Calculated properties

## RhH(CO)4 adsorbed on Rh(111) precovered with 10.2 O per nm², 1.57 nm² cell
rev-vdW-DF2 results
remark: it may split as it lands
net Bader charge of the adsorbate: 0.02 e
adsorption-induced work function change: -0.46 eV
top harmonic vibrational frequency of the adsorbed species: 2089 cm⁻¹